Simulation summary

formula & symmetry & system & method & remark & result \\
\hline
amorphous indium-gallium oxide (1:2 In:Ga) & - & Ga atom (neighbours O at 1.88, 1.90, 1.94 and 2.13 Å; nearest metal In at 3.00 Å; 1.93 Å from the defect) at an O vacancy (charge +1; the missing O was bonded to 1 In and 2 Ga; nearest metals Ga at 1.5 Å, Ga at 1.9 Å, In at 2.4 Å, Ga at 3.5 Å and Ga at 3.5 Å) & HSE06 on r2SCAN geometries & a learned potential made the glass; this form is never the stable one in HSE06 & net s spin on the atom (in its PAW sphere) 0.027 electrons; net p spin on the atom (in its PAW sphere) 0.044 electrons; net d spin on the atom (in its PAW sphere) 0.013 electrons \\
gaseous ZnH(SH) & - & name: hydrido(sulfanyl)zinc & binary-encounter-Bethe (BEB) theory on Hartree-Fock orbitals with an ωB97M-V threshold & not checked against measurements & total electron-impact ionization cross section at 70 eV 7.33 Å²; total electron-impact ionization cross section at 100 eV 7.00 Å²; total electron-impact ionization cross section at 200 eV 5.58 Å²; total electron-impact ionization cross section at 500 eV 3.45 Å²; total electron-impact ionization cross section at 1000 eV 2.18 Å² \\
amorphous LaAlO3 & - & reaction La-O + H2O → La-OH + H-O of one molecule with one La-O bond, at one 2.5 Å bond picked as typical, with the attacked La bonded to 8 O, and the leaving O to 1 Al and 3 La at angles of 92°, 98° and 104° to the bond & r2SCAN+rVV10 & barely checked against measurements; a learned potential made the glass; other bonds change too; probably about 0.2 eV too low, to judge by coupled cluster on molecules; the search is unsure in glasses with a metal; the attacked bond doesn't fully break; a higher saddle may lie on the way & transition-state energy (relative to the free gas and the empty glass) 0.31 eV \\
rock salt AlN with compensating vacancies on 2.08% of the cation sites and compensating vacancies on 2.08% of the N sites & - & Al$_{47}$N$_{47}$ supercell, cell shape and volume relaxed to zero stress & LDA & the same calculation in r2SCAN+rVV10 missed its lab check & energy relative to the wurtzite phase 141.3 meV per formula unit \\
Cu2O(100) with 5.6 bridging OH per nm² (a model of copper's native oxide) versus amorphous SiO2 with 4.1 OH per nm² & - & initial uptake of HfCl4 after the inhibitor butylphosphonic acid (100 Pa; a layer with a one-molecule gap in each cell wherever it stays), precursor at 10 Pa & transition-state theory on r2SCAN+rVV10 (no better than guessing on published processes) & this method missed its lab check on sticking probabilities; first steps on ideal surfaces, not a film's selectivity; one patch of a glass that a learned potential made; the slab has a lower form; this approach missed its lab check on selectivity; uptake on SiO2 may be too high; uptake on oxidised Cu is rough & log10 of the uptake rate on oxidised Cu over that on SiO2 (150 °C) -11.4; log10 of the uptake rate on oxidised Cu over that on SiO2 (250 °C) -10.0; log10 of the uptake rate on oxidised Cu over that on SiO2 (350 °C) -9.0 \\
baddeleyite-type HfO$_{2}$ & - & sulfur-vacancy pair ($\mathrm{S_{O}}$–$\mathrm{V_{O}}$), charge +2, on the O site with 3 Hf at 2.04 to 2.14 Å, atom: S with 4 Hf at 2.43 to 2.71 Å and 6 O at 2.64 to 3.13 Å, part of the defect & r2SCAN ΔSCF & such values missed their lab check, which had only other elements & core-level S 2p binding-energy shift (relative to S on O's site at charge 0) 1.00 eV; initial-state part of the S 2p shift (relative to S on O's site at charge 0) 1.04 eV; final-state (screening) part of the S 2p shift (relative to S on O's site at charge 0) -0.04 eV \\
(Ca, Si)-codoped w-AlN with Ca on 16.7% and Si on 16.7% of cation sites & - & (0001)-oriented film at +3% biaxial strain, single Al$_{32}$Ca$_{8}$Si$_{8}$N$_{48}$ special quasirandom structure, monodomain & LDA & not checked against measurements & piezoelectric constant e33 1.95 C/m²; piezoelectric constant e31 -0.41 C/m²; piezoelectric constant e15 -0.18 C/m²; piezoelectric constant e31,f of a clamped film -1.27 C/m² \\
one NH3 molecule on free-standing graphene with a ten-atom hole (two fused rings) whose 8 rim atoms each carry one H & - & - & RPBE-D3(0) on r2SCAN+rVV10 geometries & r2SCAN+rVV10 missed its lab check on the few such cases measured; partly strain, at r2SCAN+rVV10's lattice constant & barrier to pass through the sheet from its physisorption well 0.19 eV \\
HfO$_{4}$Si & I4$_{1}$/amd, No. 141 & lanthanum-for-hafnium substitution ($\mathrm{La_{Hf}}$) & DD-RSH-CAM & this method missed its lab check & highest stable charge 1 e; lowest stable charge -1 e \\
Cu_Si defect in the topmost plane of the Si-terminated (021) surface of ZrSi$_{2}$ & - & axes c < a < b & rev-vdW-DF2 & this method missed its lab check on pure metals; reference state: run without spin, though it may be magnetic & segregation energy (from the like site 5.6 Å deep, negative if this site is favored) 0.15 eV \\
(001) face of bare monoclinic WO$_{3}$ & - & ordered monolayer of the thiol C6H6S (R-SH → RS* + H*, R = phenyl, H* on a surface anion) & r2SCAN+rVV10 on rev-vdW-DF2 geometries & not checked against measurements; a small difference, which magnifies errors; at one density or more, protons moved, so the layer isn't quite the equation's product & reaction energy per added molecule (on going from 1.84 to 3.69 per nm², negative if favourable) -1.2 eV \\
Ir monomer on W(100) & - & - & r2SCAN+rVV10 & the slab's magnetism may be an artefact & energy change on exchange with a surface atom 0.523 eV \\
amorphous Al$_{2}$O$_{3}$ surface at a coverage of 7.2 F atoms per nm² & - & C atom (bonded to 2 H, C and Al; one of 2 alike) of intact adsorbed AlEt3, 0.90 nm⁻² coverage & HSE06 ΔSCF on r2SCAN+rVV10 geometries & its lab check passed, but had no case like this; one small patch, and a learned potential made the glass; the surface is metastable, as it has a lower form; partly dissociated, with a bond stretched by over 18%; a bond of the surface opens & core-level C 1s binding energy (from the vacuum level of the adsorbate-free surface, calibrated to one measured line) 289.70 eV \\
non-crystalline Si$_{3}$N$_{4}$ with 4.3 surface NH$_{2}$ and 4.3 surface NH per square nanometer & - & reaction [C5H7O2]* + HfCpCl3 → Cl* + [C5H7O2]Hf(C5H5)Cl2 (HfCpCl3 = trichloro(cyclopentadienyl)hafnium) at a full inhibitor layer of acetylacetone (enol) (bound by Hacac + NH2* → C5H7O2* + NH3; 3.4 per nm²), simulation cell cross-section 1.16 nm² & HSE06-D3(BJ)//r2SCAN+rVV10 & not checked against measurements; from a constrained structure, not a true saddle; its edge-sharing tetrahedra may be unusually reactive; one patch of a glass that a learned potential made; the slab has a lower form & transition-state energy (relative to the separated reactants) 3.37 eV; activation barrier (from the adsorbed state) 4.53 eV \\
freestanding (001)-oriented monoclinic Hf$_{0.5}$Zr$_{0.5}$O$_{2}$ (P21/c) thin film with a thickness of 6 cation layers & - & cations ordered in alternating Hf and Zr planes, 4 H$_{2}$O per surface, in-plane cell area 27 Å² & r2SCAN+rVV10 & not checked against measurements; some molecules are loosely bound and turn easily; sensitive to the arrangement of H & change from the bulk in the spacing between cation layers 1 and 2 (counted from the face with the higher vacuum level) 0.8 %; change from the bulk in the spacing between cation layers 2 and 3 (counted from the face with the higher vacuum level) -0.1 %; change from the bulk in the spacing between cation layers 3 and 4 (counted from the face with the higher vacuum level) -0.2 %; change from the bulk in the spacing between cation layers 4 and 5 (counted from the face with the higher vacuum level) -0.9 %; change from the bulk in the spacing between cation layers 5 and 6 (counted from the face with the higher vacuum level) -1.5 % \\
short-circuited metal-ferroelectric-metal capacitor of P4mm PbZr$_{0.5}$Ti$_{0.5}$O$_{3}$(001) with SrO-terminated SrIrO$_{3}$(001) as the metal & - & 17 cation planes thick, ending in (Zr,Ti)O2, ordered alloy, cubic perovskite SrIrO3 strained to fit the film, abrupt single-domain model, planes counted from the interface that the polarization points away from & r2SCAN+rVV10 & not checked against measurements & density of states at the Fermi level in cation plane 1 0.0098 per eV per cation; density of states at the Fermi level in cation plane 2 0.0018 per eV per cation; density of states at the Fermi level in cation plane 3 0.00016 per eV per cation; density of states at the Fermi level in cation plane 4 4.3e-05 per eV per cation; density of states at the Fermi level in cation plane 5 5.9e-06 per eV per cation; density of states at the Fermi level in cation plane 6 1.1e-06 per eV per cation \\
wurtzite BeO & - & germanium-for-beryllium substitution ($\mathrm{Ge_{Be}}$), uncharged defects, concentration 1×10^20 cm^-3 & r2SCAN + T-matrix and Boltzmann transport & this method missed its lab check & mean phonon-defect scattering rate (3 THz) 740 ns⁻¹; mean phonon-defect scattering rate (4 THz) 150 ns⁻¹; mean phonon-defect scattering rate (6 THz) 68 ns⁻¹; mean phonon-defect scattering rate (8 THz) 160 ns⁻¹; mean phonon-defect scattering rate (12 THz) 140 ns⁻¹; mean phonon-defect scattering rate (16 THz) 160 ns⁻¹ \\
bare Cu(111) & - & reaction [C5HF6O2]* + HfCl4 → Cl* + [C5HF6O2]HfCl3* at a full inhibitor layer of hexafluoroacetylacetone (enol) (bound by Hhfac → C5HO2F6* + ½ H2; 2.7 per nm²), 1.48 nm² cell & optB88-vdW//r2SCAN+rVV10 & not checked against measurements; a product has no bond to the surface, and might desorb & reaction energy (from the separated reactants to the adsorbed products) -1.48 eV \\
single gas-phase pair of neutral Al and W atoms & - & lowest electronic state found, positive when W carries the partial positive charge & scalar-relativistic r2SCAN & - & dipole moment (2 Å apart) 0.99 D; dipole moment (2.2 Å apart) 1.13 D; dipole moment (2.4 Å apart) 1.09 D \\
F on O's site in amorphous InGaZnO4 of low density (5.53 g/cm³) & - & charge +1, as a fluoride ion, with F bonded to Zn at 2.01 Å, In at 2.17 Å & r2SCAN & a learned potential made the glass & highest harmonic wavenumber of the defect's atoms, with the host held 355 cm-1; Bader charge of that F -0.79 e \\
single gas-phase pair of neutral Ta and Pt atoms & - & head-on impact, CM-frame energies, lowest electronic state obtained & scalar-relativistic ωB97M-V & not checked against measurements & distance of closest approach (at 300 eV) 0.993 Å; distance of closest approach (at 1000 eV) 0.766 Å; distance of closest approach (at 3000 eV) 0.582 Å \\
CaPtAl & Pnma & r2SCAN structure, axes b < a < c & r2SCAN & - & ballistic conductance per area (across the (001) plane) 0.291 ×10¹⁵ S/m²; ballistic conductance per area (across the (100) plane) 0.418 ×10¹⁵ S/m²; ballistic conductance per area (across the (010) plane) 0.609 ×10¹⁵ S/m²; ballistic conductance per area (across the (110) plane) 0.587 ×10¹⁵ S/m²; ballistic conductance per area (across the (101) plane) 0.371 ×10¹⁵ S/m²; ballistic conductance per area (across the (011) plane) 0.553 ×10¹⁵ S/m² \\
gaseous MoO2S & - & name: dioxosulfidomolybdenum & ωB97M-V without VV10//ωB97X-D3(BJ) & not checked against measurements & mean static electronic polarizability 9.69 Å³ \\
WI$_{4}$(a) → WI$_{3}$(a) + I(a) on the Si-terminated (112) face of the tetragonal polymorph of WSi$_{2}$ & - & - & RPBE//rev-vdW-DF2 & this method puts whole depositions too far uphill; the surface itself rearranges & reaction energy (each species adsorbed separately) -2.09 eV \\